r²SCAN predicts that MgPt2Al9 (I41/amd) has a width of hyperbolic range of 0.00 eV and a mean interband ε2 from 800 to 2500 nm of 70. r2SCAN+U predicts that FeRu3O6 (Cmmm) has an interband ε2 (3 eV) of 5.7 and an interband ε2 (5 eV) of 4.2. r2SCAN+rVV10 predicts that C2O3F6 (P-1) has a hole mass (at 2° from [10−1]) of 11 m_e. r2SCAN+rVV10 gives InCrS3 (P21/m) an electron mass within layers of 0.99 m_e, an electron density of states mass of 2.6 m_e, an effective density of conduction states at 300 K of 1e+20 per cm³, a distance to the next conduction band of its spin of 0.25 eV, a hole mass of 0.95 m_e and a hole mass within layers of 2.3 m_e. HSE06 predicts that RuAs3 (P-1) has a calculated band gap of 1.4 eV. r²SCAN gives La2AuC2 (C2/c) a unscreened plasma energy of free electrons of 2.37 eV, a least unscreened plasma energy over polarisations of 1.77 eV, a lowest plasmon of 12.43 eV, a plasmonic quality −ε1/ε2 at 633 nm of 0.21, a sunlight absorbed by an opaque piece of 53 % and a daylight through a 10 nm film of 51 %. r²SCAN gives BaSr2Ca6 (P42/mnm) a formation energy of 0.0 eV per atom. r²SCAN predicts that Ru4PtGa5 (P4/mmm) has a wavelength (dip in reflectance) of 640 nm and a reflectance (dip in reflectance) of 36 %. r²SCAN gives CrU2Se6 (P21/c) a nearest neighbours (Cr–Se) of 2.50 Å and a nearest neighbours (U–Se) of 2.78 Å. r²SCAN gives Tm3Os (Pnma) a mean Bader basin volume (Tm) of 21.1 Å³ and a mean Bader basin volume (Os) of 36.6 Å³. r²SCAN predicts that Sr2AlGe (P21/m) has a plasma frequency of 2.08 eV, a rms Fermi velocity of 3.11 ×10⁵ m/s, a resistivity times mean free path of 38.4 ×10⁻¹⁶ Ω m², a lowest plasma frequency of 1.30 eV, a highest plasma frequency of 2.50 eV and a resistivity times mean free path along best axis of 28.3 ×10⁻¹⁶ Ω m². r²SCAN gives 151Eu Mössbauer spectroscopy of Eu2NiH6 (I4/mmm) an isomer shift against EuF3 (Eu) of -8.6 mm/s, a quadrupole coupling (Eu) of -2.84 mm/s, a field gradient Vzz (Eu) of -2.26 ×10²¹ V/m² and a field gradient's asymmetry (Eu) of 0.00.